DFT results

## Ba2LaTaO6 (P21/c), (111) surface, ending in 2 O over 2 O and O, from the bulk band edges
HSE06 hybrid DFT results
EA: 1.17 eV